First-principles data

crystal, symmetry, functional, onset of direct absorption at 1 per μm [eV], theoretical onset above band gap [eV], onset of direct absorption at 10 per μm [eV], direct absorption at 589 nm [per μm], efficiency of an ideal solar cell 0.5 μm thick by direct absorption [%]
Na₄FeAl₃O₈, No. 1, r2SCAN+U shifted to the HSE06 gap, 5.19, 0.32, 5.29, 0.00, 0.0
H₃S₂, No. 1, r2SCAN+rVV10 shifted to the HSE06 gap, 5.01, 0.35, 5.08, 0.00, 0.0
BaB4O6F2, P21/c, r2SCAN shifted to the HSE06 gap, 8.80, 0.28, 8.93, 0.00, 0.0
Cs₂H₂Po, No. 15, r2SCAN shifted to the HSE06 gap+SOC, 2.97, 0.27, 3.15, 0.00, 4.4
C₆H₈IN₃O₂, No. 2, r2SCAN+rVV10 shifted to the HSE06 gap, 3.32, 0.02, 3.41, 0.00, 2.1
Cs2KI3, P-3m1, r2SCAN shifted to the HSE06 gap+SOC, 4.66, 0.03, 5.24, 0.00, 0.0
C₅H₈AgBrN₂, No. 12, r2SCAN+rVV10 shifted to the HSE06 gap, 3.85, 0.23, 3.92, 0.00, 0.1
Na₂ZrGeO₅, No. 14, r2SCAN shifted to the HSE06 gap, 5.91, 0.69, 6.01, 0.00, 0.0
RbLiReCl6, P-31c, r2SCAN+rVV10 shifted to the HSE06 gap, 3.23, 0.11, 4.62, 0.00, 1.6
C₁₂H₂₂F₃OP, No. 9, r2SCAN+rVV10 shifted to the HSE06 gap, 5.12, 0.01, 5.12, 0.00, 0.0
kalsilite (KAlSiO4), P63, r2SCAN shifted to the HSE06 gap, 7.83, 1.48, 8.26, 0.00, 0.0
Rb3TaCl2F6, C2/m, r2SCAN shifted to the HSE06 gap, 5.18, 0.21, 8.07, 0.00, 0.0